orthorhombic Hf2CSi (space group Pmn21), (100) slab, 8.0-Å-thick slab / r²SCAN / vacuum work function: 4.04 eV
rhombohedral TiZrCS (space group R3m), (11-20) slab, 5.0-Å-thick slab / RPBE / vacuum work function: 3.43 eV
tetragonal CuIr (space group P4/mmm), (110) slab, 3.8-Å-thick slab / PBE / vacuum work function: 5.27 eV
Ga2PSb (space group R-3m), (11-20) surface, 3.7 Å film / RPBE+D3 / vacuum work function: 4.72 eV
Ti2RuCu (space group P4/mmm), (110) surface, 6.5 Å film / PBEsol / vacuum work function: 4.42 eV
MoWTaS6, neutral point defect V(S) (next to 1 Ta and 2 W) in a sheet, 27 atoms/cell / PBEsol / vacuum work function: 5.76 eV
orthorhombic CoRhV2Ge2 (space group Pmn21), (100) slab, 5.6-Å-thick slab / r²SCAN / vacuum work function: 4.61 eV
WC-type niobium(III) nitride (space group P-6m2), (11-20) slab, 4.4-Å-thick slab / PBEsol / vacuum work function: 3.88 eV [experiment: NbN (phase not stated): work function 3.92 eV]